## ZrTeS in P3m1
r2SCAN+rVV10 results
mean Bader charge (Zr): 1.96 e
mean Bader charge (Te): -0.81 e
mean Bader charge (S): -1.15 e

## C8H5NO3 in P2_1/c
r2SCAN+rVV10 results
mean Bader charge (C): 0.37 e
mean Bader charge (H): 0.13 e
mean Bader charge (O): -1.03 e
mean Bader charge (N): -0.54 e

## MoNb6Ta5 in Cmmm
r2SCAN results
mean Bader charge (Ta): -0.08 e
mean Bader charge (Nb): 0.18 e
mean Bader charge (Mo): -0.65 e

## BiCoO6RuSr in Pc
r2SCAN+U results
mean Bader charge (Sr): 1.64 e
mean Bader charge (Bi): 1.93 e
mean Bader charge (Co): 1.45 e
mean Bader charge (Ru): 2.05 e
mean Bader charge (O): -1.18 e

## AlAu4In2Sr2 in I4/mmm
r2SCAN results
mean Bader charge (Sr): 1.45 e
mean Bader charge (Au): -1.20 e
mean Bader charge (In): 0.11 e
mean Bader charge (Al): 1.68 e

## K3Sc3Se8Sn in R-3m
r2SCAN+rVV10 results
mean Bader charge (K): 0.80 e
mean Bader charge (Sc): 1.83 e
mean Bader charge (Sn): 1.39 e
mean Bader charge (Se): -1.16 e

## CaI4Sn in C2/m
r2SCAN+rVV10 results
mean Bader charge (Ca): 1.52 e
mean Bader charge (Sn): 0.97 e
mean Bader charge (I): -0.62 e

## PdRhVS4 in Imma
r2SCAN results
mean Bader charge (Pd): 0.35 e
mean Bader charge (Rh): 0.60 e
mean Bader charge (V): 1.54 e
mean Bader charge (S): -0.62 e

## La2Rh3Si in R-3m
r2SCAN results
mean Bader charge (La): 1.31 e
mean Bader charge (Rh): -0.86 e
mean Bader charge (Si): -0.05 e

## Ge2Hf2Sc in P4/mbm
r2SCAN results
mean Bader charge (Sc): 1.37 e
mean Bader charge (Hf): 1.10 e
mean Bader charge (Ge): -1.79 e

## Cr2InO8Tl in C2/m
r2SCAN results
mean Bader charge (Tl): 0.92 e
mean Bader charge (In): 2.10 e
mean Bader charge (Cr): 2.21 e
mean Bader charge (O): -0.93 e

## Eu5Rh2 in C2/c
r2SCAN results
mean Bader charge (Eu): 0.85 e
mean Bader charge (Rh): -2.11 e

## CuMgRh2 in C2/m
r2SCAN results
mean Bader charge (Mg): 1.58 e
mean Bader charge (Rh): -0.72 e
mean Bader charge (Cu): -0.15 e

## Se3TeV2 in Pm
r2SCAN+rVV10 results
mean Bader charge (V): 1.32 e
mean Bader charge (Te): -0.38 e
mean Bader charge (Se): -0.76 e

## Ga3V4 in I4/mmm
r2SCAN results
mean Bader charge (V): 0.42 e
mean Bader charge (Ga): -0.56 e

## Li3LuS3 in R-3
r2SCAN results
mean Bader charge (Li): 0.88 e
mean Bader charge (Lu): 2.00 e
mean Bader charge (S): -1.55 e

## Ce3PdS6 in Cmc21
r2SCAN results
mean Bader charge (Ce): 1.94 e
mean Bader charge (Pd): 0.21 e
mean Bader charge (S): -1.01 e

## PPtZr in P-6m2
r2SCAN results
mean Bader charge (Zr): 1.82 e
mean Bader charge (Pt): -1.25 e
mean Bader charge (P): -0.57 e

## In2SrY in P4/mmm
r2SCAN results
mean Bader charge (Sr): 1.24 e
mean Bader charge (Y): 1.47 e
mean Bader charge (In): -1.36 e

## Gd2N3Y in P-3m1
r2SCAN results
mean Bader charge (Gd): 1.84 e
mean Bader charge (Y): 1.97 e
mean Bader charge (N): -1.89 e

## B4NbU in P6/mmm
r2SCAN results
mean Bader charge (U): 1.18 e
mean Bader charge (Nb): 1.47 e
mean Bader charge (B): -0.66 e

## Cu2Zn5 in C2/c
r2SCAN results
mean Bader charge (Cu): -0.18 e
mean Bader charge (Zn): 0.07 e

## La4Sn3Zr in I4/mcm
r2SCAN results
mean Bader charge (La): 1.15 e
mean Bader charge (Zr): 0.74 e
mean Bader charge (Sn): -1.78 e

## AlIn2Se6Y in C2/c
r2SCAN+rVV10 results
mean Bader charge (Y): 1.99 e
mean Bader charge (In): 1.19 e
mean Bader charge (Al): 2.20 e
mean Bader charge (Se): -1.10 e

## Ag3Al3Zn2 in P-1
r2SCAN results
mean Bader charge (Ag): -0.77 e
mean Bader charge (Zn): -0.07 e
mean Bader charge (Al): 0.82 e

## HHg2O6Re in Cm
r2SCAN+rVV10 results
mean Bader charge (Hg): 1.10 e
mean Bader charge (Re): 2.91 e
mean Bader charge (O): -0.96 e
mean Bader charge (H): 0.64 e

## IrMg2 in Cmcm
r2SCAN results
mean Bader charge (Mg): 1.54 e
mean Bader charge (Ir): -3.08 e

## B1 CsI
r2SCAN+rVV10 results
mean Bader charge (Cs): 0.82 e
mean Bader charge (I): -0.82 e

## P2Sr in P2_1/c
r2SCAN results
mean Bader charge (Sr): 1.47 e
mean Bader charge (P): -0.74 e

## NO2Ti6 in Pnnm
r2SCAN results
mean Bader charge (Ti): 0.80 e
mean Bader charge (O): -1.47 e
mean Bader charge (N): -1.89 e

## Cl5CrTl2 in P4/mmm
r2SCAN+U+rVV10 results
mean Bader charge (Tl): 0.79 e
mean Bader charge (Cr): 1.66 e
mean Bader charge (Cl): -0.65 e

## CaO6Rh2 in P-31m
r2SCAN results
mean Bader charge (Ca): 1.67 e
mean Bader charge (Rh): 1.83 e
mean Bader charge (O): -0.89 e